First-principles data

1. Ru3Te5 [Pmn21]: r2SCAN+rVV10 magnetic moment 0.0 μB per atom
2. NiPd5In2 [P4/nmm]: DFT-r2SCAN magnetic moment 0.0 μB per atom
3. NbMn2 [P63/mmc]: DFT-PBEsol (remark: the magnetic order is undecided) magnetic moment 0.0 μB per atom
4. Gd5Si3B [P63/mcm]: DFT-r2SCAN magnetic moment 2.5 μB per atom
5. KInTe2 [I4/mcm]: r2SCAN+rVV10 magnetic moment 0.0 μB per atom
6. ordered IrSn0.5Si0.5 [Pmmn]: DFT-r2SCAN magnetic moment 0.0 μB per atom
7. NaK6CsGe4Si4 [P21/c]: DFT-r2SCAN magnetic moment 0.0 μB per atom
8. Cu2Ge2Te3 [P32]: r2SCAN+rVV10 magnetic moment 0.0 μB per atom
9. ZrNiSi [Pnma]: DFT-r2SCAN magnetic moment 0.0 μB per atom
10. CrCoLi2O4 [R-3m]: r2SCAN+U magnetic moment 0.0 μB per atom
11. HfCa3O5 [P-1]: DFT-r2SCAN magnetic moment 0.0 μB per atom
12. Bi2ZnZr [Cmc21]: r2SCAN+rVV10 magnetic moment 0.0 μB per atom
13. IrI2Br2 [C2/m]: r2SCAN+rVV10 magnetic moment 0.0 μB per atom
14. V3InBa2O11 [P21/c]: DFT-HSE06 magnetic moment 0.0 μB per atom
15. NbCr2C2 [Cmcm]: DFT-r2SCAN magnetic moment 0.0 μB per atom
16. FeW [Cmmm]: DFT-r2SCAN magnetic moment 0.0 μB per atom
17. CoMn2O5 [Cc]: r2SCAN+U magnetic moment 0.0 μB per atom
18. CdTiRbAs2 [P4222]: DFT-r2SCAN (remark: the magnetic order is undecided) magnetic moment 0.2 μB per atom
19. Ni2SiO5 [C2/m]: r2SCAN+U magnetic moment 0.1 μB per atom
20. SrRu4Si2 [Cmmm]: DFT-r2SCAN magnetic moment 0.0 μB per atom
21. PtNi2F6 [P42/mnm]: r2SCAN+U magnetic moment 0.0 μB per atom
22. Ga8Fe4La [I4/mmm]: DFT-r2SCAN magnetic moment 0.0 μB per atom
23. ordered Sn0.75Si0.25 [P21/c]: DFT-r2SCAN magnetic moment 0.0 μB per atom
24. InGeSbO6 [P312]: DFT-r2SCAN magnetic moment 0.0 μB per atom
25. Pb2TiO4 [P4/nmm]: r2SCAN+rVV10 magnetic moment 0.0 μB per atom
26. Ti2GaSiN5 [P4/nmm]: DFT-r2SCAN magnetic moment 0.0 μB per atom
27. Ba3SrCu2Se4 [P1]: DFT-r2SCAN magnetic moment 0.0 μB per atom
28. Ga2Te3 (digallium tritelluride) [Cmcm]: r2SCAN+rVV10 magnetic moment 0.0 μB per atom
29. Cr2PdRb2Te4 [Pm]: r2SCAN+rVV10 (remark: the magnetic order is undecided) magnetic moment 0.7 μB per atom
30. Ni4ScSi3 [Cm]: DFT-r2SCAN magnetic moment 0.0 μB per atom
31. SnNiCaN2 [C2/m]: DFT-r2SCAN magnetic moment 0.0 μB per atom
32. Mn7OF12 [P-4]: r2SCAN+U+rVV10 magnetic moment 0.0 μB per atom